Computed values

MACE-MPA-0 (machine-learned potential) run on MgRh3B (Amm2), neutral Mg vacancy, 30-atom cell, from the pure elements finished: defect formation energy = 2.33 eV